Computed values

r2SCAN+rVV10 run on Cl/Si(001)-(2×1) with ε∥ = −1.5%, reaction SiH4(g) + Cl* → H* + SiH3Cl(g) (exchange with a surface group; the two bonds swap partners) at a surface Si atom, in-plane supercell area 2.29 nm² finished: d(H–Si) at the TS (bond formed) = 1.62 Å, d(Si–Cl) at the TS (bond formed) = 2.42 Å, TS bond length of the H–Si bond that is cleaved = 1.72 Å, TS bond length of the Si–Cl bond that is cleaved = 2.40 Å, lower limit of the transition-state imaginary frequency = 320 cm-1
PBEsol ΔSCF on r2SCAN+rVV10 geometries run on clean Ru(0001), S atom (bonded to H and C, and to 2 Ru of the surface) of intact adsorbed EtSH, surface concentration Γ = 0.99 nm⁻² (remark: its lab check passed, but had no case like this; at best metastable, as a reacted form is lower) finished: S 2p3/2 core-level binding energy (CLBE, Fermi-level reference, aligned to one measured peak) = 164.03 eV
rev-vdW-DF2 run on the reaction Al(CH3CH(CH2)CH3)3I* → Al(CH3CH(CH2)CH3)2I* + CH3CH(CH2)CH3* on Al-terminated θ-CuAl2(001) (remark: this method puts whole depositions too far uphill) finished: ΔE_rxn (species adsorbed separately) = -0.46 eV
CCSD(T)//PBE0-D3(BJ) run on gas-phase reaction SiF3(OSiH3) → SiF3 + OSiH3 (remark: not checked against measurements) finished: reaction enthalpy for bond cleavage at 298 K = 609.6 kJ mol⁻¹
ωB97X-D3(BJ) run on gaseous In(NH2)2, name: diamidoindium finished: In–N interatomic distance (central atom to ligand) = 2.056 Å, N–In–N angle = 112 degrees
DFT-LDA run on magnesium-doped ZrO₂, antipolar orthorhombic phase (Pbca), 3.12% of cation sites doped, 1.56% of oxygen sites vacant as compensation, coherent with the (111) plane of the polar phase at -1% biaxial strain, in its own most stable orientation, one SQS supercell (Zr₃₁MgO₆₃) (remark: not checked against measurements) finished: relative energy (polar Pca2_1 film = 0) = -13.1 meV per formula unit
HSE06 hybrid DFT run on missing O atom near the interface of amorphous SiO₂ with amorphous InGaZnO₄, atomistic model 2, layer: amorphous SiO₂, distance from interface 1: 2.9 Å, bonded atoms: 2 Si (remark: one site in one model; includes a wider rearrangement of the stack; the carrier is trapped on other atoms nearby; not converged with the cell's size; this method missed its lab check; includes rebonding) finished: mass-weighted distortion ΔQ (+2/0) = 12.6 amu^½ Å
ωB97M-V/C-PCM//B3LYP-D4 run on Si-O bond breaking by H₃PO₄(aq) plus H₃O⁺(aq) in SiO₂ modeled as a Si(OH)₃-OSiH₃ cluster, associative mechanism, 3 additional explicit waters, preformed etchant complex at 1 mol/L (remark: this method missed its lab check; the change with temperature is unreliable; a lower path may exist) finished: base-10 logarithm of the per-bond Eyring rate in s⁻¹ at 80 °C and a pre-associated etchant concentration of 1 mol L⁻¹ = -0.6, base-10 logarithm of the per-bond Eyring rate in s⁻¹ at 160 °C and a pre-associated etchant concentration of 1 mol L⁻¹ = -0.1
rev-vdW-DF2//r2SCAN+rVV10 run on 4H-SiC(0001), with one H on each top Si atom, etch step (*C)3SiH + H(g) → (*C)2SiH2 + *C• (H• breaking the Si-C back bond, from the Si side), 0.98 nm² cell (remark: not checked against measurements; on the hexagonally stacked one of this polytype's two terraces) finished: adsorption energy E_ads before reaction (negative = exothermic) = -0.07 eV, reaction energy ΔEr (product relative to isolated reactants) = 0.35 eV
r2SCAN+rVV10 run on polar orthorhombic (Pca21) HfO2 with La on 6.25% of the cation sites, compensating vacancies on 1.56% of the O sites and uncompensated vacancies on 1.56% of the O sites, stress-free, one quasi-random Hf30La2O62 cell, single domain, axis 1 the long one and 3 along the polarization as counted from fluorite (remark: not checked against measurements) finished: elastic stiffness C11 = 369 GPa, elastic stiffness C22 = 373 GPa, elastic stiffness C33 = 370 GPa, elastic stiffness C23 = 124 GPa, elastic stiffness C13 = 111 GPa, elastic stiffness C12 = 143 GPa
PW6B95-D3(BJ)//ωB97X-D3(BJ) run on homogeneous gas-phase silylation step SiHCl₃ + Si₂Cl₆ → SiHCl₂SiCl₃ + SiCl₄ (remark: not checked against measurements) finished: ΔH of reaction at 298 K = 8.3 kJ mol⁻¹
r2SCAN+rVV10 on rev-vdW-DF2 geometries run on one Zr atom on a substrate-free 1H-TaS₂ single layer with an isolated S vacancy in the upper atomic plane of S (remark: not checked against measurements; noisy, as this method makes the sheet falsely magnetic) finished: out-of-plane diffusion barrier across the sheet from the top side, from the landing site = 2.22 eV, crossing barrier from the lower face to the upper face, with the landed adatom as initial state = 2.11 eV